Within rev-vdW-DF2, the AlI<sub>3</sub>/CoAl(110) adsorption system (Al/Co-terminated, 3.3 CH<sub>2</sub>CHCH<sub>2</sub>/nm² preadsorbed) (supercell area of 0.91 nm²) is found to have a net Bader charge on the adsorbate of -0.05 e, a work function change on adsorption of 1.08 eV and a highest harmonic wavenumber of the adsorbate of 320 cm-1.
LaLuO<sub>3</sub> perovskite (pseudomorphic (110) layer, equibiaxial strain 0%, crystal symmetry P-1, pseudocubic axis convention a ≤ b) was studied in r2SCAN+rVV10 (remark: this method missed its lab check; r2SCAN+rVV10 missed a lab check of how strain shifts anatase's soft mode), where its soft-mode frequency along a equals 128 cm-1, its soft-mode frequency along b equals 90 cm-1, its soft-mode frequency along c equals 128 cm-1, its soft-mode share of the ionic permittivity along a equals 0.20, its soft-mode share of the ionic permittivity along b equals 0.41 and its soft-mode share of the ionic permittivity along c equals 0.19.
the reaction CH3* → CH2* + H* on Ni/Si-terminated NiSi(111) precovered with 5.2 CH3 per nm² (1.16 nm² cell) was studied in r2SCAN+rVV10//rev-vdW-DF2 (remark: the same calculation in rev-vdW-DF2 missed its lab check on clean surfaces' barriers; the layer rearranges into a higher form than its reference, and a lower one may exist), where its reverse activation barrier from the separately adsorbed products equals 0.51 eV.
gaseous ZrF3(NMe2) (name: (dimethylamido)trifluorozirconium) was studied in binary-encounter-Bethe (BEB) theory on G0W0 levels//ωB97X-D3(BJ) (remark: not checked against measurements), where its electron-impact ionization rate coefficient (Maxwellian electrons, kT = 2 eV) equals 2.2e-16 m³/s, its electron-impact ionization rate coefficient (Maxwellian electrons, kT = 3 eV) equals 1.9e-15 m³/s, its electron-impact ionization rate coefficient (Maxwellian electrons, kT = 5 eV) equals 1.4e-14 m³/s and its electron-impact ionization rate coefficient (Maxwellian electrons, kT = 10 eV) equals 8.7e-14 m³/s.
Within a mean-field microkinetic model on rev-vdW-DF2 (worse than guessing on published processes), thermal ALD growth of Ir on Ir(100) with [Ir(η⁵-C5H4Me)(η⁴-1,5-C8H12)] in the first half-cycle and HCOOH in the second (doses: 10 Pa for 2 s then 100 Pa for 10 s, with 5 s purges, cod: 1,5-cyclooctadiene) (remark: this model missed its lab check; the model has no sink for the precursor's carbon, so any that stays limits growth; self-limited growth, with solid C favoured) is found to have a net Ir growth per cycle (300 °C) of 0.33 atoms/nm² and a net Ir growth per cycle (400 °C) of 0.75 atoms/nm².
An O atom (bonded to 3 Ga; 3.53 Å from the defect) (the higher in coupling of 2 such) at interstitial H (charge -1; as a hydroxyl; nearest metals Ga at 2.4 Å, Ga at 2.4 Å, Ga at 2.5 Å, Ga at 3.0 Å and Ga at 3.2 Å) in non-crystalline Ga<sub>2</sub>O<sub>3</sub> was studied in LAK on r2SCAN geometries (remark: such values missed their lab check; a learned potential made the glass; metals trap two of the electrons), where its quadrupole coupling C_Q of ¹⁷O equals 5.20 MHz.
Within r2SCAN+rVV10, the etch reaction ZrF4(s) + NMe3(g) → ZrF4(NMe3)(g) of ZrF<sub>4</sub> in its bulk form in C2/c is found to have an overall reaction energy per atom removed of 1.36 eV.
Within r2SCAN+rVV10, Pd_6/O-TiN(111) (full O layer on the next N sites) (lowest in energy among the flat-lying isomers) (remark: an idealized termination) is found to have a shortest Pd-Pd distance within the cluster of 2.59 Å, a shortest distance to a surface O atom of 2.09 Å, a net Bader charge on the cluster of 1.22 e, a net Hirshfeld spin moment on the cluster of 3.0 μB and an adhesion energy against the free cluster frozen in this shape (positive if bound) of 4.37 eV.
Within DFT (r2SCAN), SiC (silicon carbide) in F-43m, no. 216 (triaxial tension, σ<sub>1</sub> = σ<sub>2</sub> = σ<sub>3</sub>) is found to have a lowest phonon frequency (over a small supercell's wavevectors without the translations, negative if imaginary, at 12% mean linear strain) of 8.04 THz.
Within DFT (r2SCAN), palladium substituting for aluminum (PdAl) in wurtzite aluminum nitride (total magnetization (μB): 1 for q = +2, 2 for q = +1) (remark: one charge would lose its carrier to a band; this method missed its lab check) is found to have a transition level above valence band (+2/+1) of -0.11 eV and a transition level below conduction band (+2/+1) of 5.01 eV.
Within r2SCAN+rVV10, polar orthorhombic (Pca21) Hf0.5Zr0.5O2 with Al on 3.12% of the cation sites and P on 3.12% of the cation sites (stress-free, one quasi-random Hf15Zr15AlPO64 cell, lowest unconstrained path found for polarization reversal in 32 formula units) (remark: the saddle is unconfirmed) is found to have a volume per cation site (at the transition state) of 33.40 Å³ and a theoretical band gap (at the transition state) of 4.45 eV.
The yttrium–yttrium complex (YSn–YSn) in α-tin monoxide (charge 0, atom: Y with 5 O at 2.17 to 2.28 Å, part of the defect) was studied in HSE06 ΔSCF on r2SCAN geometries (remark: such values missed their lab check, which had only other elements), where its core-level Y 3d binding-energy shift (relative to Y on Sn's site at charge +1) equals -0.61 eV.
An H atom (neighbours Ga at 1.64 Å (which has 4 O), Zn at 1.73 Å (4 O); nearest O at 2.48 and 2.54 Å) at an O vacancy with one H 2.9 Å away (charge 0; as H on metal; the missing O was bonded to 1 Ga and 3 Zn; the metals nearest to the vacant site are Zn at 1.7 Å, Zn at 1.9 Å, Ga at 3.4 Å, Zn at 3.4 Å and Ga at 3.6 Å) in amorphous Ga-Zn-O with Ga:Zn = 1:2 was studied in HSE06 on r2SCAN geometries (remark: not checked against measurements; a learned potential made the glass; this form is never the stable one in HSE06), where its isotropic ¹H hyperfine coupling equals 8.3 MHz, its principal ¹H hyperfine value (smallest in size) equals 6.4 MHz, its principal ¹H hyperfine value (middle in size) equals 6.6 MHz and its principal ¹H hyperfine value (largest in size) equals 12.0 MHz.
Within RPBE ΔSCF on r2SCAN+rVV10 geometries, an N atom (in a molecule with no bond to the surface; bonded to 2 N) of intact adsorbed benzotriazole on H-covered Ru(0001) (θ = 1 ML, fcc sites) (surface coverage 0.99 nm⁻²) (remark: its lab check passed, but had no case like this; a charge-transfer final state, so the main line may lie higher) is found to have a core-level N 1s binding energy (from the Fermi level, calibrated to one measured line) of 399.54 eV.
Within r2SCAN+rVV10, the reaction Zn-O + HCl → Zn-Cl + H-O of one molecule with one Zn-O bond in amorphous ZnSnO3 (at one 2.1 Å bond picked as typical, with the attacked Zn bonded to 6 O, and the leaving O to 3 Zn and 1 Sn at angles of 89°, 107° and 148° to the bond, before the molecule comes) (remark: a learned potential made the glass) is found to have a Bader charge of the attacked Zn of 1.35 e and a Bader charge of the leaving O of -1.26 e.
The aluminum–chlorine complex (AlZr–ClO) in monoclinic zirconium dioxide (charge +1, spin 1/2, on the O site with 3 Zr at a mean 2.09 Å, about C1 symmetry, nucleus: O with 3 Zr at 2.06 to 2.15 Å, 2.73 Å from the atom with the most spin) was studied in hybrid DFT (HSE06) (remark: this charge is never the stable one), where its isotropic ¹⁷O hyperfine coupling a equals -2.88 MHz, its axial ¹⁷O hyperfine coupling b (A∥ = a + 2b) equals -3.71 MHz, its quadrupole coupling eQVzz/h of ¹⁷O equals -0.57 MHz, its field-gradient asymmetry η equals 0.82, its net spin on the atom (in its Voronoi cell) equals 0.019 electrons and its net s spin on the atom (in its PAW sphere) equals 0.001 electrons.
Si<sub>2</sub>Cl<sub>6</sub> on Si-terminated NbSi<sub>2</sub>(10-12) with a preadsorbed N(CH<sub>3</sub>)<sub>2</sub> density of 3.3 × 10¹⁴ cm⁻² (supercell area of 1.53 nm²) was studied in rev-vdW-DF2 (remark: an adsorbed state may be short-lived), where its net Bader charge on the adsorbate equals -0.05 e, its work function change on adsorption equals 0.12 eV and its highest harmonic wavenumber of the adsorbate equals 588 cm-1.
Within r2SCAN+rVV10, EtSH adsorbed on β-Si3N4(10-10) with 4.5 NH2 and 4.5 NH per nm² (coverage 0.76 per nm², intact) is found to have a net Bader charge on the adsorbate of -0.01 e and a vacuum level shift on adsorption of 0.13 eV.
Nickel substituting for silicon (NiSi) in TiSi<sub>2</sub> (titanium disilicide) in Cmcm, no. 63 (most stable of the symmetry-inequivalent sites, chemical-potential limits from the pure elements or the onset of spontaneous vacancies, other compounds neglected) was studied in PBEsol on r2SCAN geometries (remark: not checked against measurements), where its solution energy (Ti-rich, Ni from bulk Ni) equals -1.48 eV and its solution energy (Si-rich, Ni from bulk Ni) equals -0.48 eV.
The reaction (O)2Al(OiPr)* + H2O → (O)2Al(OH)* + iPrOH (co-reactant's ligand exchange; following O-H* + AlMe2(OiPr) → O-AlMe(OiPr)* + CH4 and then O-H* + O-AlMe(OiPr)* → (O)2Al(OiPr)* + CH4; the grafted Al is bonded to two O, one OH and one Si of the surface) on amorphous SiO2 with 4.1 OH per nm² (1.45 nm² cell) was studied in RPBE//r2SCAN+rVV10 (remark: not checked against measurements; one patch of a glass that a learned potential made), where its reaction energy (from the separated reactants to the separated products) equals -0.10 eV, its reaction energy (from the separated reactants to the separated products, at the best site found) equals -0.14 eV, its reaction energy (from the separated reactants to the adsorbed products, before desorption) equals -1.01 eV and its desorption energy of the gaseous product equals 0.91 eV.
the W(110) surface reaction step WF<sub>6</sub>(s) + Si(CH<sub>3</sub>)<sub>3</sub>(s) → WF<sub>5</sub>(s) + SiF(CH<sub>3</sub>)<sub>3</sub>(s), with (s) denoting an adsorbed surface species was studied in harmonic transition-state theory on r2SCAN+rVV10//rev-vdW-DF2 (remark: the same calculation in rev-vdW-DF2 missed its lab check on barriers; an adsorbed state has a lower form, perhaps behind a barrier; the path may rise further; a lower path, on which other bonds change too, may exist; only an estimate, as no saddle converged; further bonds break past the saddle), where its log10 of the forward rate constant in s⁻¹ (200 °C, per site at unit coverages) equals 5.7, its log10 of the forward rate constant in s⁻¹ (300 °C, per site at unit coverages) equals 7.0 and its log10 of the forward rate constant in s⁻¹ (400 °C, per site at unit coverages) equals 7.9.
Within RPBE//rev-vdW-DF2, atomic H on the (110) facet of NiAl terminated by both Al and Ni, precovered with 3.2 PF<sub>3</sub> per square nanometre (supercell area of 0.94 nm²) (remark: the same calculation in rev-vdW-DF2 missed its lab check on clean surfaces) is found to have a formation energy (against H2(g)) of -0.20 eV and a change in adsorption energy from the clean surface (positive if weaker) of -0.03 eV.
Si-H oxidation in Si(SiH<sub>3</sub>)(OH)<sub>2</sub>-H by ethaneperoxoic acid with HF in water (Si cluster model) (single-step oxidation, alternative to the lowest path found, 3 added explicit waters, 1 M preassembled etchant) was studied in ωB97M-V/C-PCM//B3LYP-D4 (remark: this method missed its lab check; probably too high, as this functional overestimates saddles with a long O-O bond), where its Gibbs energy barrier at 25 °C (largest rise from the reactants or any minimum reached first) equals 140.5 kJ/mol.
an Zn atom inserted into amorphous Ti<sub>42</sub>Si<sub>8</sub>N<sub>50</sub> (seeded in the largest open-volume sites and relaxed, site-averaged) was studied in PBEsol on r2SCAN geometries (remark: not checked against measurements; a learned potential made the glass; the glass settled further at some sites), where its solution energy (against bulk Zn) equals 0.34 eV.
the clean Cu(100) surface after uptake of 11.8 S atoms/nm² (1.01 nm² supercell) was studied in RPBE//r2SCAN+rVV10 (remark: a rebuilt layer, which a real surface needn't reach; r2SCAN+rVV10 missed its lab check on level shifts), where its work function equals 5.12 eV and its change in work function from the unmodified surface equals 0.78 eV.
interstitial hydrogen in amorphous In<sub>2</sub>O<sub>3</sub> (simulation cell of 180 atoms, sample ID 6) was studied in HISS + transition-state theory with r2SCAN prefactors (remark: a learned potential made the glass; the activation energy is too high, to judge by measurements), where its log10 of the defect's diffusivity in cm²/s (charge +1, at 100 °C) equals -20.8 and its log10 of the defect's diffusivity in cm²/s (charge +1, at 200 °C) equals -16.6.
Within RPBE//r2SCAN+rVV10, the reaction O-H* + ZnEt2 → O-ZnEt* + C2H6 (first ligand exchange) on hydroxylated α-Al<sub>2</sub>O<sub>3</sub>(0001) with 5.1 terminal and 5.1 bridging OH per nm² (cell area 1.37 nm²) (remark: r2SCAN+rVV10 missed its lab check on barriers) is found to have an activation barrier (from the adsorbed state) of 1.01 eV, a transition-state energy (relative to the separated reactants) of 1.55 eV, a reverse barrier (from the adsorbed products) of 2.57 eV and an overall barrier (largest rise from any state to a later one, desorption included) of 1.55 eV.
Within r2SCAN+rVV10, the reaction Si-H + H2S → Si-SH + H2 of one molecule with one Si-H bond in a-Si:H supercell of composition H<sub>12</sub>Si<sub>108</sub> (hydrogen atomic fraction 10%) (at one 1.49 Å bond picked as typical, with the attacked Si bonded to 1 H and 3 Si, and the leaving H to 1 Si, in the product) (remark: a learned potential made the glass) is found to have a distance from the attacked Si to the molecule's S of 2.12 Å.
Within DFT (PBEsol), antipolar Pbca-Hf<sub>0.5</sub>Zr<sub>0.5</sub>O<sub>2</sub> with 6.25% of the host cations replaced by strontium and 3.12% of the oxygen sites left vacant to compensate (in-plane lattice fixed to the polar phase's (111) plane at -2% biaxial strain, most stable orientation of this phase, one Hf<sub>15</sub>Zr<sub>15</sub>Sr<sub>2</sub>O<sub>62</sub> special quasirandom structure) (remark: not checked against measurements) is found to have a shortest edge of the pseudocubic cell of 4.991 Å, a middle edge of the pseudocubic cell of 5.086 Å and a longest edge of the pseudocubic cell of 5.229 Å.
the gas-phase dissociative ionization e⁻ + MgCp(iPr) → MgCp⁺ + iPr + 2 e⁻ was studied in PBE0-D3(BJ)//ωB97X-D3(BJ) (remark: not checked against measurements), where its thermochemical threshold energy at 0 K equals 8.65 eV.
Within LAK on r2SCAN geometries, an O atom (bonded to 3 Ga; 2.81 Å from the defect) at interstitial H (charge -1; as H on metal; nearest metals Ga at 1.5 Å, In at 2.3 Å, Ga at 2.3 Å, Ga at 3.5 Å and Ga at 3.5 Å) in amorphous In-Ga-O with In:Ga = 1:5 (remark: such values missed their lab check; a learned potential made the glass; usually not the lowest form at this charge; includes a lasting rearrangement of the glass) is found to have a quadrupole coupling C_Q of ¹⁷O of 5.43 MHz.
A Zn atom (bonded to 4 O and 1 H; to 4 O without the defect; 1.79 Å from the defect) at interstitial H (charge -1; as H on metal; nearest metals Zn at 1.6 Å, Zn at 1.8 Å, Ga at 3.1 Å, Ga at 3.1 Å and Zn at 3.3 Å) in amorphous Ga-Zn-O with Ga:Zn = 1:1 was studied in LAK on r2SCAN geometries (remark: such values missed their lab check; a learned potential made the glass; usually not the lowest form at this charge), where its quadrupole coupling C_Q of ⁶⁷Zn equals 4.9 MHz.